Relaxed structures from a DFT study of a Si dangling bond (backed by two Si and one O) near the interface of Al2O3 on Si(001)

They can include metastable forms and reference structures, such as a clean host or a free molecule. Learned potentials proposed many of the starting structures, and made any amorphous part.

A reaction's end (Al54FH5O94Si104), relaxed in r2SCAN:
258
Lattice="10.8885 0 0 0 10.8885 0 0.0498 0.3116 31.9149" pbc="T T T"
O 3.96 7.052 0.097
O 1.346 4.044 0.209
H 4.222 1.563 0.294
Si 8.295 2.55 0.513
Si 5.092 5.922 0.464
Si 5.96 10.371 0.492
Si 0.178 5.217 0.577
Si 7.682 8.701 0.649
Si 10.603 0.398 0.652
Si 2.975 8.215 0.709
Si 2.423 3.074 0.978
Si 6.813 1.306 1.835
Si 1.335 6.909 1.813
Si 9.463 4.123 1.887
Si 6.731 6.94 1.869
Si 9.436 9.65 1.879
Si 4.098 4.323 1.96
Si 4.247 9.63 2.004
Si 1.27 1.42 2.091
Si 5.464 2.802 3.166
Si 8.132 5.554 3.185
Si 10.867 8.264 3.176
Si 2.78 0.077 3.285
Si 8.15 0.098 3.346
Si 2.673 5.622 3.309
Si 10.782 2.831 3.374
Si 5.481 8.243 3.396
Si 4.097 1.5 4.612
Si 1.332 4.214 4.646
Si 6.797 4.177 4.57
Si 9.5 6.92 4.573
Si 1.353 9.604 4.586
Si 9.48 1.456 4.72
Si 4.053 6.92 4.691
Si 6.827 9.615 4.719
Si 0.014 0.086 5.98
Si 5.438 0.129 6.005
Si 2.715 2.842 5.977
Si 8.125 2.854 6.014
Si 5.438 5.526 5.97
Si 10.862 5.582 5.981
Si 2.693 8.285 6.01
Si 8.195 8.254 6.024
Si 1.361 1.465 7.343
Si 4.078 4.193 7.341
Si 6.8 6.891 7.349
Si 6.789 1.486 7.383
Si 9.513 4.212 7.351
Si 1.344 6.924 7.367
Si 4.063 9.649 7.355
Si 9.555 9.633 7.36
Si 2.71 0.111 8.72
Si 8.188 0.115 8.708
Si 10.877 2.832 8.698
Si 5.424 2.857 8.72
Si 2.73 5.557 8.702
Si 8.167 5.561 8.725
Si 5.44 8.276 8.699
Si 10.897 8.296 8.73
Si 1.358 4.198 10.047
Si 4.073 1.481 10.053
Si 9.529 1.477 10.1
Si 6.807 4.201 10.081
Si 4.093 6.911 10.08
Si 9.523 6.952 10.068
Si 1.353 9.648 10.107
Si 6.822 9.637 10.054
Si 5.482 0.152 11.379
Si 2.703 2.821 11.402
Si 10.893 5.588 11.385
Si 2.725 8.268 11.434
Si 10.88 0.115 11.489
Si 8.139 2.831 11.453
Si 5.5 5.588 11.455
Si 8.173 8.295 11.453
Si 4.127 4.15 12.703
Si 9.502 4.266 12.722
Si 4.145 9.662 12.688
Si 1.368 1.494 12.824
Si 1.345 6.91 12.795
Si 6.795 1.456 12.851
Si 6.867 6.943 12.87
Si 9.484 9.657 12.866
Si 2.792 5.498 14.016
Si 10.811 2.921 14.069
Si 5.498 8.406 14.117
Si 2.822 10.97 14.076
Si 5.415 2.838 14.178
Si 8.24 5.55 14.243
Si 10.846 8.258 14.181
Si 8.118 11.013 14.293
Si 4.118 6.954 15.266
Si 1.414 4.173 15.371
Si 1.4 9.662 15.387
Si 9.469 1.64 15.532
Si 6.792 4.174 15.547
Si 4.072 1.449 15.574
Si 9.568 6.923 15.697
Si 6.733 9.665 15.739
Si 0.425 0.591 16.441
Si 2.135 2.269 16.585
Si 2.651 8.13 16.624
Si 5.654 5.885 16.653
Si 0.498 5.796 16.761
Si 7.947 8.081 17.043
Si 5.569 0.421 17.122
Si 7.933 2.719 17.052
O 1.552 7.009 17.172
O 6.83 6.875 17.299
O 6.946 1.375 17.523
H 4.847 5.349 17.765
O 3.598 8.717 17.78
H 0.099 0.3 17.863
O 2.21 2.358 18.242
O 0.422 5.027 18.2
O 8.507 8.746 18.398
O 8.285 3.361 18.465
O 5.174 0.372 18.755
Al 1.629 0.872 19.302
Al 1.064 3.645 19.259
O 1.537 10.048 19.259
Al 7.023 0.888 19.43
Al 3.763 8.283 19.445
O 8.787 0.62 19.602
O 2.514 4.687 19.578
O 5.467 7.652 19.56
O 0.346 2.066 19.669
Al 1.184 6.073 19.737
O 5.445 4.73 19.809
O 7.953 5.635 19.851
Al 8.662 9.638 19.936
Al 6.291 6.189 20
O 2.276 7.493 19.988
Al 7.653 3.798 20.148
O 10.718 7.236 20.071
O 6.596 2.317 20.31
Al 0.889 8.807 20.343
O 6.921 10.162 20.319
Al 4.433 0.204 20.449
O 2.897 1.065 20.533
Al 9.841 1.611 20.628
Al 3.93 4.455 20.556
O 0.283 4.719 20.564
Al 9.163 6.639 20.703
O 4.297 9.392 20.723
O 10.204 9.658 20.785
Al 6.049 8.7 20.989
O 8.129 8.123 21.088
O 9.095 3.148 21.155
O 4.16 3.063 21.614
O 6.127 6.686 21.747
O 5.261 0.744 21.922
O 10.653 0.953 22.031
O 6.957 4.085 22.044
O 3.438 5.539 21.971
Al 2.814 1.97 22.056
Al 5.877 2.516 22.058
O 1.42 9.256 22.093
Al 10.491 4.445 22.153
O 9.118 5.697 22.23
O 1.523 3.18 22.322
Al 10.672 10.059 22.505
Al 4.686 6.498 22.73
O 6.256 9.16 22.747
O 7.41 1.687 22.885
Al 2.205 4.688 22.949
Al 8.251 8.466 22.889
Al 6.705 10.952 22.906
Al 8.358 3.143 22.966
O 0.752 5.643 23.056
Al 7.272 5.597 23.098
O 10.042 8.331 23.166
O 8.396 10.243 23.231
O 2.199 0.965 23.342
O 4.022 7.983 23.278
Al 2.477 8.818 23.39
Al 0.438 1.809 23.532
O 10.1 3.18 23.451
O 5.346 2.728 23.945
O 5.531 5.583 23.942
Al 0.056 7.025 23.963
O 7.699 7.168 23.953
O 10.771 10.874 24.236
O 3.049 4.099 24.346
O 7.995 4.37 24.308
Al 5.035 9.202 24.285
O 5.793 10.857 24.509
O 1.499 7.906 24.554
Al 4.795 4.21 24.652
O 3.263 9.829 24.68
Al 9.16 10.523 24.824
Al 2.215 0.504 25.092
Al 5.121 1.447 25.096
O 1.084 2.09 25.316
O 10.281 6.21 25.374
Al 8.92 5.092 25.594
O 5.798 8.334 25.65
O 3.497 1.629 25.735
Al 7.474 7.702 25.653
O 8.617 9.078 25.677
Al 2.34 3.243 25.845
O 8.585 0.626 26.196
Al 2.056 8.483 26.17
O 1.846 4.99 26.347
O 4.501 4.377 26.407
O 7.755 6.11 26.439
O 1.495 10.261 26.408
O 5.917 2.055 26.562
O 3.548 7.508 26.62
O 9.921 4.259 26.823
Al 0.334 5.755 26.946
Al 3.364 5.77 26.879
Al 7.387 1.406 27.188
O 0.903 7.545 27.187
Al 8.287 9.794 27.346
Al 5.226 8.116 27.397
Al 4.739 2.922 27.64
O 7.374 8.315 27.684
Al 0.447 10.88 27.702
O 2.8 3.011 27.786
O 9.999 9.729 27.936
Al 9.721 3.001 27.987
O 8 2.694 28.165
Al 7.671 6.602 28.17
O 7.09 10.92 28.23
O 10.631 1.518 28.307
O 5.758 6.602 28.278
O 9.574 6.821 28.445
O 4.726 9.44 28.356
Al 10.708 8.138 28.456
O 3.337 5.563 28.608
O 0.662 5.161 28.708
O 4.449 1.384 28.768
Al 2.707 1.57 28.906
O 5.628 3.854 28.893
O 1.814 10.944 28.92
Al 2.151 4.286 29.128
Al 5.471 10.78 29.096
O 8.05 5.255 29.304
Al 4.946 5.465 29.369
Al 7.296 3.703 29.494
Al 9.917 5.379 29.585
O 9.929 3.498 29.694
O 1.65 2.631 29.918
O 0.556 8.575 29.908
Al 10.875 2.054 30.135
F 3.476 4.219 30.44
Al 1.395 9.948 30.358
O 5.656 10.927 30.848
O 0.355 0.413 31.028
O 5.631 5.688 30.962
H 3.819 2.97 31.082
O 7.469 3.154 31.122
O 10.358 5.961 31.163
H 8.14 8.632 31.179
O 2.58 9.616 31.527
O 3.507 2.295 31.773
O 9.707 1.947 31.889

A reaction's end (Al54FH5O94Si104), relaxed in r2SCAN:
258
Lattice="10.8885 0 0 0 10.8885 0 0.0498 0.3116 31.9149" pbc="T T T"
O 3.968 7.032 0.101
O 1.321 4.008 0.244
Si 8.293 2.54 0.527
Si 5.097 5.901 0.476
Si 5.933 10.396 0.486
Si 0.183 5.195 0.595
Si 10.617 0.386 0.699
Si 2.983 8.194 0.714
Si 7.659 8.717 0.653
Si 2.453 3.054 0.998
Si 6.803 1.297 1.839
Si 1.336 6.897 1.822
Si 9.453 4.119 1.901
Si 6.727 6.943 1.872
Si 9.425 9.639 1.894
Si 4.105 4.318 1.978
Si 4.234 9.64 1.998
Si 1.254 1.445 2.142
Si 5.465 2.795 3.174
Si 8.117 5.551 3.193
Si 10.865 8.254 3.184
Si 2.764 0.071 3.293
Si 2.675 5.617 3.321
Si 8.143 0.099 3.353
Si 10.75 2.83 3.407
Si 5.464 8.245 3.391
Si 4.09 1.492 4.614
Si 6.788 4.17 4.581
Si 9.495 6.912 4.578
Si 1.347 9.598 4.597
Si 9.458 1.452 4.745
Si 1.324 4.211 4.655
Si 4.047 6.922 4.7
Si 6.817 9.61 4.719
Si 5.431 0.124 6.01
Si 10.894 0.081 5.989
Si 2.709 2.836 5.981
Si 8.109 2.852 6.034
Si 5.431 5.524 5.976
Si 10.856 5.579 5.991
Si 8.186 8.25 6.025
Si 2.685 8.28 6.022
Si 1.355 1.461 7.348
Si 4.069 4.19 7.345
Si 6.774 1.481 7.396
Si 9.507 4.208 7.36
Si 1.336 6.92 7.378
Si 6.793 6.887 7.353
Si 4.056 9.645 7.362
Si 9.545 9.628 7.366
Si 2.703 0.108 8.727
Si 8.18 0.111 8.714
Si 10.872 2.827 8.705
Si 5.412 2.854 8.728
Si 2.722 5.552 8.709
Si 8.16 5.559 8.731
Si 5.433 8.273 8.704
Si 10.888 8.293 8.737
Si 4.064 1.478 10.061
Si 9.523 1.473 10.105
Si 1.351 4.194 10.054
Si 6.799 4.198 10.085
Si 4.087 6.907 10.084
Si 9.515 6.949 10.075
Si 1.346 9.645 10.113
Si 6.815 9.633 10.06
Si 5.475 0.15 11.383
Si 2.695 2.818 11.409
Si 10.886 5.586 11.39
Si 2.717 8.265 11.437
Si 10.873 0.112 11.494
Si 8.132 2.828 11.457
Si 5.493 5.585 11.459
Si 8.165 8.293 11.459
Si 4.12 4.148 12.706
Si 9.495 4.263 12.727
Si 4.138 9.659 12.69
Si 1.36 1.491 12.83
Si 1.338 6.907 12.8
Si 6.79 1.453 12.854
Si 6.861 6.94 12.874
Si 9.478 9.654 12.871
Si 2.786 5.496 14.019
Si 10.805 2.919 14.074
Si 5.491 8.403 14.12
Si 2.814 10.965 14.079
Si 5.41 2.836 14.178
Si 8.233 5.549 14.246
Si 10.839 8.255 14.187
Si 8.114 11.011 14.297
Si 4.111 6.952 15.269
Si 1.409 4.172 15.375
Si 1.393 9.658 15.392
Si 9.465 1.638 15.537
Si 6.784 4.174 15.547
Si 4.069 1.445 15.571
Si 9.562 6.92 15.704
Si 6.729 9.66 15.741
Si 0.423 0.591 16.445
Si 2.135 2.268 16.582
Si 2.644 8.126 16.628
Si 5.647 5.885 16.655
Si 0.493 5.793 16.767
Si 7.927 2.721 17.047
Si 7.94 8.077 17.048
Si 5.567 0.418 17.116
O 1.546 7.006 17.188
O 6.822 6.871 17.31
O 6.943 1.375 17.522
H 4.837 5.352 17.766
O 3.594 8.717 17.782
H 0.104 0.305 17.87
O 2.219 2.357 18.242
O 0.418 5.024 18.209
O 8.499 8.743 18.405
O 8.272 3.364 18.463
O 5.175 0.37 18.753
Al 1.632 0.871 19.297
Al 1.086 3.643 19.251
O 1.543 10.047 19.262
Al 7.024 0.893 19.42
Al 3.76 8.29 19.446
O 8.789 0.626 19.599
O 2.537 4.694 19.554
O 5.465 7.659 19.563
O 0.352 2.072 19.665
Al 1.192 6.074 19.726
O 5.474 4.725 19.808
O 7.959 5.647 19.845
Al 8.662 9.649 19.933
Al 6.298 6.201 19.988
O 2.278 7.495 19.994
Al 7.635 3.809 20.137
O 10.721 7.233 20.069
O 6.596 2.315 20.312
Al 0.891 8.806 20.34
O 6.92 10.174 20.324
Al 4.439 0.204 20.441
O 2.904 1.065 20.527
Al 3.946 4.459 20.539
Al 9.843 1.625 20.617
O 0.328 4.711 20.579
Al 9.158 6.659 20.694
O 4.298 9.395 20.728
O 10.205 9.657 20.781
Al 6.051 8.708 20.989
O 9.091 3.163 21.146
O 8.123 8.135 21.089
O 4.168 3.07 21.603
O 6.131 6.685 21.744
O 5.252 0.748 21.925
O 10.656 0.96 22.02
O 6.955 4.088 22.044
O 3.441 5.54 21.957
Al 2.843 1.958 22.055
Al 5.879 2.517 22.052
Al 10.473 4.463 22.141
O 1.423 9.262 22.088
O 9.114 5.712 22.219
O 1.542 3.153 22.339
Al 10.678 10.067 22.497
Al 4.686 6.502 22.722
O 6.259 9.163 22.751
O 7.405 1.693 22.889
Al 2.2 4.688 22.925
Al 8.252 8.477 22.89
Al 6.701 10.957 22.907
Al 8.358 3.146 22.957
O 0.747 5.641 23.054
Al 7.273 5.604 23.09
O 10.043 8.338 23.164
O 8.397 10.255 23.23
O 2.228 0.952 23.342
O 4.024 7.988 23.277
O 10.102 3.191 23.434
Al 2.478 8.823 23.385
Al 0.458 1.834 23.502
O 5.325 2.721 23.937
O 5.529 5.589 23.939
O 7.706 7.172 23.95
Al 0.056 7.029 23.959
O 10.787 10.88 24.225
O 3.044 4.126 24.337
O 7.999 4.373 24.3
Al 5.04 9.198 24.291
O 1.498 7.908 24.544
O 5.782 10.859 24.511
Al 4.792 4.21 24.633
O 3.253 9.814 24.707
Al 9.175 10.538 24.815
Al 2.203 0.514 25.089
Al 5.115 1.45 25.102
O 1.091 2.108 25.295
O 10.281 6.216 25.375
Al 8.928 5.084 25.589
O 5.819 8.335 25.65
Al 7.493 7.701 25.652
O 8.623 9.092 25.665
O 3.492 1.637 25.766
Al 2.334 3.268 25.828
Al 2.075 8.507 26.145
O 8.615 0.645 26.193
O 1.839 5 26.349
O 4.484 4.361 26.391
O 7.759 6.1 26.432
O 1.486 10.283 26.406
O 5.938 2.075 26.548
O 3.566 7.52 26.579
O 9.93 4.251 26.822
Al 3.37 5.789 26.824
Al 0.323 5.778 26.954
Al 7.405 1.416 27.18
O 0.928 7.564 27.179
Al 8.292 9.793 27.335
Al 5.237 8.108 27.389
Al 4.754 2.933 27.629
O 7.408 8.304 27.679
Al 0.436 10.866 27.708
O 2.766 3.023 27.82
O 9.995 9.722 27.934
Al 9.737 3.003 27.996
O 8.015 2.691 28.183
Al 7.686 6.59 28.162
O 7.101 10.918 28.204
O 10.655 1.515 28.34
O 5.785 6.605 28.283
O 4.737 9.44 28.335
O 9.616 6.783 28.4
Al 10.715 8.133 28.445
O 3.374 5.619 28.547
O 4.468 1.37 28.714
O 0.681 5.157 28.711
Al 2.737 1.497 28.796
O 5.62 3.862 28.892
O 1.815 10.906 28.912
Al 2.207 4.377 29.086
Al 5.495 10.766 29.088
O 8.072 5.25 29.303
Al 4.945 5.481 29.375
Al 7.287 3.711 29.503
Al 9.937 5.373 29.599
O 9.975 3.492 29.699
O 0.53 8.568 29.909
O 1.671 2.513 29.979
Al 10.782 1.992 30.189
F 3.358 4.3 30.42
Al 1.393 9.922 30.372
H 2.262 2.432 30.82
O 5.678 10.924 30.824
O 5.631 5.663 30.967
O 0.366 0.388 31.057
O 7.495 3.149 31.116
O 10.372 5.95 31.171
H 8.137 8.636 31.191
H 4.071 2.618 31.441
O 2.598 9.568 31.502
O 9.711 1.923 31.875
O 3.271 2.262 31.853

A reaction's end (Al54FH5O94Si104), relaxed in r2SCAN:
258
Lattice="10.8885 0 0 0 10.8885 0 0.0498 0.3116 31.9149" pbc="T T T"
F 3.097 1.456 0.039
O 1.475 4.084 0.037
O 4.023 7.063 0.135
Si 8.317 2.554 0.528
Si 0.28 5.174 0.527
Si 5.958 10.403 0.502
Si 5.099 5.912 0.578
Si 7.687 8.731 0.641
Si 10.646 0.427 0.69
Si 2.569 2.948 0.652
Si 3.007 8.214 0.73
Si 6.838 1.301 1.844
Si 1.369 6.881 1.804
Si 9.53 4.125 1.866
Si 4.078 4.223 1.943
Si 6.781 6.955 1.872
Si 9.463 9.65 1.866
Si 4.252 9.666 2.006
Si 1.293 1.542 2.059
Si 2.763 0.126 3.247
Si 5.495 2.789 3.169
Si 8.179 5.551 3.167
Si 0.005 8.254 3.156
Si 8.178 0.088 3.343
Si 2.685 5.564 3.288
Si 10.785 2.833 3.39
Si 5.483 8.246 3.38
Si 4.11 1.492 4.603
Si 6.831 4.172 4.554
Si 9.529 6.92 4.566
Si 1.377 9.615 4.556
Si 9.493 1.448 4.725
Si 1.338 4.205 4.656
Si 4.068 6.891 4.66
Si 6.841 9.607 4.708
Si 0.035 0.077 5.971
Si 5.45 0.121 5.995
Si 2.734 2.836 5.974
Si 8.14 2.847 6.013
Si 5.464 5.52 5.952
Si 10.879 5.583 5.985
Si 8.212 8.248 6.014
Si 2.711 8.274 5.977
Si 1.38 1.456 7.336
Si 4.098 4.191 7.33
Si 9.529 4.206 7.348
Si 6.817 6.884 7.339
Si 4.077 9.633 7.338
Si 6.797 1.481 7.377
Si 1.364 6.929 7.358
Si 9.571 9.629 7.352
Si 2.726 0.098 8.71
Si 8.202 0.111 8.699
Si 10.895 2.824 8.692
Si 5.436 2.851 8.715
Si 2.749 5.556 8.69
Si 8.18 5.554 8.72
Si 0.024 8.293 8.724
Si 5.455 8.269 8.689
Si 4.086 1.472 10.046
Si 1.375 4.195 10.038
Si 6.836 9.632 10.046
Si 9.543 1.472 10.094
Si 6.819 4.195 10.077
Si 4.109 6.906 10.074
Si 9.538 6.947 10.062
Si 1.367 9.643 10.103
Si 5.496 0.146 11.373
Si 2.716 2.815 11.395
Si 8.153 2.826 11.448
Si 0.02 5.582 11.379
Si 2.737 8.262 11.429
Si 8.185 8.29 11.447
Si 5.512 5.582 11.451
Si 10.893 10.999 11.485
Si 4.137 4.145 12.699
Si 9.516 4.261 12.719
Si 4.158 9.657 12.683
Si 1.378 1.491 12.821
Si 6.808 1.451 12.847
Si 1.357 6.904 12.792
Si 6.879 6.939 12.865
Si 9.496 9.652 12.862
Si 2.803 5.492 14.015
Si 10.822 2.917 14.069
Si 5.508 8.399 14.114
Si 2.832 10.964 14.072
Si 5.427 2.834 14.173
Si 8.252 5.547 14.239
Si 10.856 8.251 14.18
Si 8.131 11.009 14.291
Si 4.128 6.949 15.268
Si 1.423 4.17 15.374
Si 1.411 9.655 15.384
Si 9.48 1.636 15.535
Si 6.802 4.173 15.542
Si 4.082 1.445 15.568
Si 9.577 6.919 15.701
Si 6.744 9.659 15.735
Si 0.44 0.587 16.438
Si 2.147 2.266 16.581
Si 2.658 8.122 16.625
Si 5.664 5.882 16.654
Si 0.505 5.79 16.768
Si 7.938 2.718 17.047
Si 7.952 8.077 17.046
Si 5.577 0.416 17.111
O 1.56 7.002 17.185
O 6.833 6.874 17.312
O 6.953 1.372 17.522
H 4.86 5.341 17.767
O 3.598 8.713 17.786
H 0.126 0.301 17.866
O 2.215 2.352 18.242
O 0.426 5.024 18.214
O 8.505 8.742 18.408
O 8.273 3.355 18.47
O 5.182 0.371 18.75
Al 1.63 0.862 19.295
Al 1.086 3.634 19.252
O 1.54 10.036 19.275
Al 7.026 0.894 19.418
Al 3.753 8.286 19.451
O 8.79 0.621 19.604
O 2.533 4.683 19.57
O 5.458 7.647 19.579
O 0.354 2.063 19.676
Al 1.189 6.061 19.739
O 5.461 4.715 19.823
O 7.95 5.636 19.853
Al 8.66 9.646 19.935
Al 6.288 6.188 20.004
O 2.275 7.485 20.002
Al 7.632 3.798 20.142
O 10.718 7.22 20.082
O 6.591 2.307 20.322
Al 0.886 8.793 20.349
O 6.919 10.175 20.329
Al 4.443 0.209 20.438
O 2.903 1.061 20.526
Al 9.841 1.62 20.624
Al 3.936 4.446 20.559
O 0.325 4.694 20.586
Al 9.149 6.651 20.697
O 4.297 9.4 20.722
O 10.2 9.647 20.79
Al 6.045 8.711 20.986
O 8.114 8.128 21.091
O 9.085 3.155 21.153
O 4.159 3.058 21.624
O 6.127 6.663 21.762
O 5.242 0.747 21.936
O 10.643 0.953 22.033
O 3.434 5.521 21.983
Al 2.84 1.933 22.066
Al 5.872 2.518 22.068
O 6.949 4.081 22.052
Al 10.467 4.459 22.148
O 1.412 9.24 22.102
O 9.112 5.709 22.227
O 1.546 3.135 22.374
Al 10.675 10.059 22.504
Al 4.678 6.491 22.736
O 6.248 9.159 22.75
O 7.394 1.691 22.904
Al 8.246 8.468 22.889
Al 6.696 10.953 22.909
Al 8.351 3.142 22.964
Al 2.203 4.668 22.962
O 0.748 5.627 23.063
Al 7.255 5.599 23.093
O 10.035 8.329 23.171
O 8.388 10.245 23.233
O 2.212 0.92 23.344
O 4.014 7.984 23.268
O 10.094 3.188 23.441
Al 2.464 8.803 23.401
Al 0.454 1.829 23.508
O 5.325 2.746 23.968
O 5.519 5.592 23.966
Al 0.053 7.02 23.952
O 7.691 7.169 23.952
O 10.785 10.855 24.236
O 7.984 4.373 24.306
Al 5.021 9.201 24.276
O 3.034 4.132 24.396
O 5.768 10.855 24.508
O 1.5 7.878 24.567
Al 4.786 4.228 24.693
O 3.242 9.786 24.725
Al 9.169 10.519 24.819
Al 2.181 0.482 25.096
Al 5.097 1.446 25.098
O 1.068 2.09 25.301
O 10.277 6.205 25.365
Al 8.909 5.093 25.586
Al 7.455 7.708 25.643
O 5.769 8.323 25.642
O 3.473 1.614 25.728
O 8.602 9.079 25.674
Al 2.334 3.214 25.85
O 8.581 0.631 26.178
Al 2.055 8.479 26.181
O 7.754 6.121 26.441
O 1.48 10.255 26.432
O 4.51 4.386 26.467
O 1.863 4.965 26.455
O 5.893 2.045 26.572
O 3.527 7.476 26.726
O 9.918 4.257 26.804
Al 0.316 5.767 26.923
Al 3.374 5.742 27.006
Al 7.384 1.41 27.166
O 0.878 7.543 27.185
Al 8.279 9.807 27.339
Al 5.221 8.156 27.392
Al 4.747 2.916 27.671
O 7.344 8.334 27.673
Al 0.451 10.878 27.739
O 2.774 2.959 27.776
O 9.984 9.74 27.93
Al 9.732 2.996 27.968
O 8.01 2.702 28.128
Al 7.688 6.634 28.161
O 7.096 10.936 28.222
O 10.636 1.523 28.329
O 5.745 6.633 28.264
O 4.723 9.488 28.334
O 9.538 6.856 28.467
Al 10.692 8.155 28.457
O 0.599 5.194 28.684
O 4.461 1.419 28.822
O 3.364 5.38 28.788
O 5.677 3.851 28.905
O 1.824 10.946 28.942
Al 2.713 1.559 28.959
Al 2.01 4.221 29.011
Al 5.49 10.795 29.115
O 8.007 5.289 29.322
Al 5.057 5.479 29.34
Al 7.364 3.682 29.495
Al 9.883 5.407 29.604
O 9.896 3.516 29.674
O 1.63 2.672 29.908
O 0.546 8.605 29.894
Al 10.838 2.066 30.183
Al 1.403 9.954 30.391
H 4.326 2.85 30.781
O 5.705 10.926 30.841
O 3.835 3.675 30.932
O 5.49 5.558 31.029
O 0.395 0.433 31.052
O 7.485 3.167 31.131
H 4.551 4.352 31.157
O 10.376 5.956 31.164
H 8.14 8.647 31.171
O 2.616 9.554 31.494
O 9.726 1.953 31.857
